DFT results

Compound  System  Method  Remark  Result
clean (2×1)-reconstructed Si0.5Ge0.5(001) under −2.0% epitaxial strain, matched to Si  reaction BH3(g) → BH2* + H* (dissociative adsorption) at the two atoms of one dimer (bare Ge and bare Ge), lateral cell area of 2.36 nm²  r²SCAN+rVV10  one random arrangement of the alloy  zero-point correction to the activation barrier (from the adsorbed state) -0.05 eV; zero-point correction to the transition-state energy (relative to the separated reactants) 0.04 eV; zero-point correction to the adsorption energy before reaction 0.09 eV; zero-point correction to the reaction energy (from the separated reactants to the product) 0.06 eV
amorphous-phase In2O3  O atom (bonded to 4 In; to 3 In without the defect; 3.28 Å from the defect) at interstitial H (charge -1; as a hydroxyl; nearest metals In at 2.6 Å, In at 2.6 Å, In at 2.8 Å, In at 2.9 Å and In at 3.0 Å)  LAK on r²SCAN geometries  such values missed their lab check; a learned potential made the glass; it may ionize in a larger cell; metals trap two of the electrons, and in HSE06 such forms are almost never as stable as charge +1; includes a lasting rearrangement of the glass  quadrupole coupling C_Q of ¹⁷O 1.84 MHz